{"compound": "Y4Mg3Sn", "space_group": "No. 166", "method": "the bands' velocities (r2SCAN, with PBEsol's spin-orbit correction)", "ωp (r2SCAN + SOC correction, if any) [eV]": 2.94}